r²SCAN run on monoclinic TiNiGe2Si2 [C2] (remark: doubtful: it includes the strain energy of another functional's geometry) finished: formation energy per atom = -0.01 eV per atom
PBEsol run on normal spinel magnesium orthostannate [Fd-3m] finished: formation energy per atom = -2.31 eV per atom
MACE-MPA-0 (machine-learned potential) run on monoclinic PtNi3GeSi3 [Pm] finished: formation energy per atom = -0.49 eV per atom
PBEsol run on monoclinic Mg2ZnO3 [C2/m], C2/m site ordering, fraction of unlike pairs = 50% finished: formation energy per atom = -2.35 eV per atom